First-principles data

compound, symmetry, case, method, result
W2Pt4Ni3, "C2/m, No. 12", "under uniaxial strain of +2.4% in the [100] direction, other dimensions fixed", optB86b-vdW, density of states within about 0.2 eV of the Fermi level 0.490 states/eV per atom
PbMgS2, "P3m1, No. 156", P = 4 GPa, r²SCAN, hole mass (harmonic mean over directions) 0.586 m_e
CaMgGe, "P-62m, No. 189", +2.4% uniaxial strain parallel to [0001], GGA-PBEsol, "energy relative to the unstrained cell 3.501 meV/atom; uniaxial stress, positive in tension 2.034 GPa"
ordered CsAl0.5Ga0.5C2O6, "P-1, No. 2", -, RS-DDH, onset of strong absorption (10 per μm) 8.925 eV; reflectance at 589 nm 4.675 %; refractive index at 589 nm 1.552; extinction coefficient at 589 nm 0.000; refractive index at 193 nm 1.656; extinction coefficient at 193 nm 0.000
Ta2As2P, "Cm, No. 8", -, r²SCAN, energy of formation -0.50 eV/atom
Al7NP6, R3m, -, MACE-MPA-0 (machine-learned potential), elastic constant C44 37.36 GPa; Poisson's ratio (Hill average) 0.334; Vickers hardness (empirical estimate) 5.526 GPa; longitudinal speed of sound in a polycrystal 7.836 km/s; transverse speed of sound in a polycrystal 3.909 km/s; elastic Debye temperature 487.2 K
Y2Ag5Si2, "P4/mmm, No. 123", -, HSE, bulk modulus 83 GPa
CsScS2, P63/mmc, -, r²SCAN, bulk modulus 50 GPa
Sr2MgSe3, "P-3m1, No. 164", cell parameters taken from Sr2MgS3, r²SCAN, elastic constant C13 64.99 GPa; elastic constant C33 124.2 GPa; elastic constant C44 57.68 GPa; Poisson's ratio (Hill average) 0.295; longitudinal speed of sound in a polycrystal 5.183 km/s; transverse speed of sound in a polycrystal 2.795 km/s
CoNi5, "P4/mmm, No. 123", "biaxial ε∥ = +0.5%, (001) plane", PET-OMat-S (machine-learned potential), "energy relative to the unstrained cell 0.428 meV/atom; mean in-plane stress, positive in tension 1.255 GPa"
Li3AcAs2, "P-3m1, No. 164", -, GGA-PBEsol, elastic constant C13 22.81 GPa; elastic constant C33 116.2 GPa; elastic constant C44 40.23 GPa; Poisson's ratio (Hill average) 0.197; longitudinal speed of sound in a polycrystal 4.309 km/s; transverse speed of sound in a polycrystal 2.646 km/s
Zr2MnCu, Immm, -, GGA-PBEsol, volume 16.1 Å³/atom
CBr3F3Ge, "C2/m, No. 12", cell parameters taken from CCl3F3Ge, LDA, hole mass (harmonic mean over directions) 1.482 m_e
Pt3Ni3Ge4, "Cm, No. 8", P = 5 GPa, BLYP, density of states within about 0.2 eV of the Fermi level 0.418 states/eV per atom
NiS2, P-3m1, -, r2SCAN+D3(BJ), density of states within about 0.2 eV of the Fermi level 0.404 states/eV per atom; mean Fermi velocity 4.176 10⁵ m/s; shear modulus (Hill average) 33.80 GPa; Young's modulus (Hill average) 85.52 GPa; elastic constant C11 219.6 GPa; elastic constant C12 70.85 GPa
ordered Ba0.5Sr0.5PF5, "Imm2, No. 44", -, PET-MAD-S 1.6+D3(BJ) (machine-learned potential), lowest optical phonon at the zone centre (negative if imaginary) -149.6 cm⁻¹